Formula & Space group & Method & Lowest Γ-point phonon frequency excluding acoustic modes (imaginary reported as negative) [1/cm] \\
\hline
Ba$_{2}$IrAuIn$_{4}$ & Amm2 & PET-OMat-S (machine-learned potential) & 43.68 \\